Q: What does r2SCAN+rVV10 give for the reaction Mg-O-H* + LaCp3 → Mg-O-La(C5H5)2* + CpH (next cycle's ligand exchange; following O-H* + MgCp2 → O-Mg(C5H5)* + CpH and then O-Mg(C5H5)* + H2O → O-Mg(OH)* + CpH; the grafted Mg is bonded to two O and one OH of the surface) on (101) face of α-cristobalite (SiO2) bearing 4.9 single silanols (≡Si–OH) per square nanometre (periodic cell with a 1.63 nm² cross section) (remark: the reference surface relaxed to a lower form; the starting fragment isn't quite the equation's)?
A: The vacuum-referenced highest occupied level of the unreacted slab is -7.01 eV, the lowest unoccupied eigenvalue of the slab prior to the step (E_vac = 0) is -1.28 eV and the surface-normal dipole of the simulation cell at the TS minus that of the surface before reaction (positive outwards) is -0.06 e Å.